Simulation summary

Q: What does HSE give for hexagonal ordered NaSe0.5S0.5 (P63mc, #186) (+1.6% biaxial strain in (10-10), no Poisson relaxation)?
A: The effective mass of electrons is 0.42 mₑ.

Q: What does GGA-PBEsol give for hexagonal Ti4GeC2P (P-6m2, #187) (uniaxial [11-20] strain of -0.5%)?
A: The calculated electronic band gap is 0.00 eV.